Calculated properties

According to ωB97M-V//ωB97X-D3(BJ), gaseous MgI (name: magnesium monoiodide) has a Mg 3s character of the vertically ionized orbital of 69 %, an I 5p character of the vertically ionized orbital of 20 %, a fraction of the vertically ionized orbital outside the occupied free-atom shells of 9 % and an RMS radius of the orbital vacated by vertical ionization of 2.1 Å.